Task: estimate the hybrid DFT (HSE06) result for Ag2CdSnTe3Se (Cm, monoclinic).
Answer: onset of strong absorption (10 per μm) 1.913 eV, reflectance at 589 nm 26.89 %, refractive index at 589 nm 2.993, extinction coefficient at 589 nm 0.655, refractive index at 193 nm 1.942 and extinction coefficient at 193 nm 1.912

Q: What does DFT (r2SCAN) give for FeAl3 (P42/mnm)?
A: The onset of strong absorption (10 per μm) is 1.060 eV, the reflectance at 589 nm is 47.62 %, the refractive index at 589 nm is 4.841, the extinction coefficient at 589 nm is 1.690, the refractive index at 193 nm is 1.075 and the extinction coefficient at 193 nm is 2.665.

Task: estimate the SCAN+rVV10 result for La6AgAuO12 (C2/m, monoclinic).
Answer: onset of strong absorption (10 per μm) 2.622 eV, reflectance at 589 nm 18.88 %, refractive index at 589 nm 2.519, extinction coefficient at 589 nm 0.195, refractive index at 193 nm 2.403 and extinction coefficient at 193 nm 1.030

Q: What does DD-r²SCANH give for MgTeMoO6 (P2_12_12, orthorhombic)?
A: The onset of strong absorption (10 per μm) is 4.996 eV, the reflectance at 589 nm is 12.42 %, the refractive index at 589 nm is 2.088, the extinction coefficient at 589 nm is 0.000, the refractive index at 193 nm is 2.466 and the extinction coefficient at 193 nm is 0.751.

Q: What does hybrid DFT (HSE06) give for Ba3P2S8 (P-3m1)?
A: The onset of strong absorption (10 per μm) is 4.429 eV, the reflectance at 589 nm is 15.25 %, the refractive index at 589 nm is 2.282, the extinction coefficient at 589 nm is 0.000, the refractive index at 193 nm is 2.792 and the extinction coefficient at 193 nm is 1.075.

Q: What does evGW@r²SCAN give for ordered BeSiSb0.5As1.5 (C2, monoclinic)?
A: The onset of strong absorption (10 per μm) is 2.933 eV, the reflectance at 589 nm is 31.15 %, the refractive index at 589 nm is 3.526, the extinction coefficient at 589 nm is 0.016, the refractive index at 193 nm is 1.855 and the extinction coefficient at 193 nm is 2.982.

Task: estimate the mBJ result for MgBe3Ge4P8 (C2, monoclinic).
Answer: onset of strong absorption (10 per μm) 3.073 eV, reflectance at 589 nm 27.59 %, refractive index at 589 nm 3.213, extinction coefficient at 589 nm 0.004, refractive index at 193 nm 1.962 and extinction coefficient at 193 nm 2.730

Q: What does GW (G₀W₀@r²SCAN) give for ordered MgAs0.5P3.5 (P1, triclinic)?
A: The onset of strong absorption (10 per μm) is 2.784 eV, the reflectance at 589 nm is 29.54 %, the refractive index at 589 nm is 3.376, the extinction coefficient at 589 nm is 0.118, the refractive index at 193 nm is 2.564 and the extinction coefficient at 193 nm is 2.557.